Calculated properties

Formula  Space group  System  Theory  Result
Be4KAs3  P4/mmm, no. 123  neutral Be vacancy, 32-atom cell  r2SCAN meta-GGA  average outward breathing displacement of the defect's nearest neighbours -0.023 angstrom; max. displacement of host atoms 0.104 angstrom
NaHF2  Pnnm  neutral H vacancy, 32-atom cell  PBEsol+SOC  M_tot per cell 1 μ_B; largest single-site spin moment (m_max) 0.446 μ_B; magnitude of the largest atomic orbital magnetic moment 0.005 μ_B